Computed values

tetragonal Ga₈Y₂Zn [P4/mmm] by r²SCAN -> density of states at the Fermi level 0.33 per eV per atom